Simulation summary

[DFT (PBEsol)] KRh2P2 [I4/mmm]: density of states within about 0.2 eV of the Fermi level = 0.290 states/eV per atom, shear modulus (Hill average) = 38.09 GPa, Young's modulus (Hill average) = 94.40 GPa, elastic constant C11 = 165.3 GPa, elastic constant C12 = 79.62 GPa, elastic constant C13 = 24.81 GPa
[PET-OMat-S (machine-learned potential)] zinc-blende GaAs [F-43m], -1.2% uniaxial strain along [110]: mean lattice thermal conductivity at 300 K = 32.76 W/(m K), mean lattice thermal conductivity at 300 K with a single isotope of each element = 33.39 W/(m K) [experimental value: unstrained GaAs (F-43m): thermal conductivity 0.46 W/(cm K) (high resistivity)]